Simulation summary

Pd4Se(001) (P-421c, tetragonal), 8.5 Å thick layer / PBEsol / average distance from each atom to its closest neighbor: 2.445 Å / vertical distance between the film's topmost and bottommost nuclei: 6.943 Å / shortest nearest-neighbor distance: 2.419 Å
Hf3AlN (Cmcm, orthorhombic), point defect Cl_N, 1/6 substitution / PBE (remark: doubtful: it includes the strain energy of another functional's geometry) / substitution energy: 3.42 eV
Nb2AsP (Imm2, orthorhombic) / WC / density of states within about 0.2 eV of the Fermi energy: 0.185 states/eV per atom / Fermi-surface average of vF: 3.062 10⁵ m/s
Sn2GeSb6Te12, 2D sheet / PBEsol / VBM depth below vacuum: 4.82 eV
YInSSe2, 2D sheet / r2SCAN / theoretical largest spacing between adjacent energy levels near the Fermi level: 2.021 eV / theoretical gap between the highest occupied and lowest unoccupied levels: 2.021 eV
beta-NiAs2(010), 5.8 Å thick layer / PBEsol / vacuum work function: 4.67 eV
3R-MoTe2, 2D sheet, 3 monolayers / rev-vdW-DF2 (remark: doubtful) / VBM depth below vacuum: 4.91 eV [experiment: MoTe2 (P63/mmc): ionisation energy 4.9 eV ((0001) face, photoemission)]
Li3As (Fm-3m, cubic), point defect V_Li^{0} (next to 4 As and 4 Li), periodic cell with 64 atoms / PBE / average outward displacement of the defect's nearest neighbors: -0.426 Å / largest atomic shift in the host crystal: 0.877 Å
GeSiN2O(100) (P21, monoclinic), 19.3 Å thick layer / revPBE (remark: doubtful: it includes the strain energy of another functional's geometry) / surface energy γ: 1.56 J m-2
ScInN2 (C2/m, monoclinic) / PET-MAD-S 1.6 (machine-learned potential) / Hill shear modulus: 118.6 GPa / Young's modulus E in the Hill approximation: 295.4 GPa
Al6Sb5As (Pm, monoclinic), point defect Te_Sb (site 2 of 5), 1/10 substitution / r2SCAN+D4 (remark: doubtful: it includes the strain energy of another functional's geometry) / substitution energy: 0.56 eV
Sn2SeS (P4/mmm) / PBE+D2 (remark: doubtful: it includes the strain energy of another functional's geometry) / mixing enthalpy with respect to Fm-3m SnSe and Fm-3m SnS: 15.14 meV atom⁻¹
SrCd (Pm-3m), Ba substituting for Sr, 1 in 16 / PBEsol / substitution energy: 0.04 eV
Na2ZnS2 (Ibam, orthorhombic), point defect Zn_Na^{0}, 30-atom supercell, referenced to the pure elements / PBEsol (remark: doubtful: it includes the strain energy of another functional's geometry) / energy of formation: 2.97 eV
TaNbCr4 (F-43m, cubic), point defect Mn_Ta, 1/4 substitution / PBEsol / substitution energy: 1.03 eV
BaSnF4 (P4/nmm, tetragonal), 2D sheet, 1-layer / PBE+D3(BJ) / theoretical min. direct gap: 4.482 eV
IrSn4 (Ccce) / PBE / unit-cell parameter a: 6.424 Å / cell length b: 11.69 Å / unit cell dimension c: 6.370 Å / mass density: 9.262 g cm⁻³ / average distance from each atom to its closest neighbor: 2.785 Å / shortest nearest-neighbor distance: 2.785 Å
FeAl2F9 (P-3m1, trigonal) / HSE03 / net spin moment: 0.42 Bohr magnetons per atom
PaPt3 (P63/mmc) / r2SCAN / mean atomic volume: 18.0 Å^3/atom
β-TaNO (P21/c), (001) surface, 10.2 Å film / AM05 (remark: doubtful: it includes the strain energy of another functional's geometry) / surface energy γ: 1.86 J m-2
Pt2Mo-type VNi2(100), 7.5 Å thick layer / r2SCAN / average distance from each atom to its closest neighbor: 2.385 Å / vertical distance between the film's topmost and bottommost nuclei: 6.059 Å / shortest nearest-neighbor distance: 2.302 Å
Ag2P2Te5S (C2, monoclinic) / PBE+D3 / mean atomic volume: 28.3 Å^3/atom
Hf2Ag (I4/mmm) / PBE / unit-cell parameter a: 3.216 Å / unit cell dimension c: 12.03 Å / mass density: 12.41 g cm⁻³ / average distance from each atom to its closest neighbor: 3.021 Å / shortest nearest-neighbor distance: 3.021 Å
θ-Al2O3(001) (C2/m, monoclinic), 16.5 Å thick layer / PBE / VBM depth below vacuum: 6.55 eV
HgZnTe2 (R3m, rhombohedral) / LDA / mean atomic volume: 30.3 Å^3/atom
TaNb3O8 (Cmmm), (010) surface, 7.0 Å film / r2SCAN / surface energy γ: 1.10 J m-2
Mg2Hg(100) (Pnma, orthorhombic), 12.2 Å thick layer / r2SCAN (remark: doubtful: it includes the strain energy of another functional's geometry) / surface energy γ: 0.72 J m-2
zeta′-Au5Sn (R32, rhombohedral) / PBE (remark: doubtful) / density of states within about 0.4 eV of the Fermi energy: 0.242 states/eV per atom
HfTaNb2C4 (P4mm) / r2SCAN / density of states within about 0.4 eV of the Fermi energy: 0.300 states/eV per atom
Cd2Mg3ZnO6 (Cm) / MACE-MPA-0 (machine-learned potential) / transverse wave speed cT in a polycrystalline solid: 2.594 km/s / θD from elastic constants: 363.6 K
Li2MgSi (P-43m, cubic), point defect Si_Mg^{0} (next to 8 Li, 2 Mg and 4 Si), 32-atom supercell, referenced to the pure elements / PET-OMAD-S (machine-learned potential) / energy of formation: 1.37 eV
GeSi3O8 (C2/m, monoclinic), point defect V_O^{0} (site 3 of 3), 36-atom supercell, referenced to the pure elements / PBE (remark: doubtful: it includes the strain energy of another functional's geometry) / energy of formation: 4.65 eV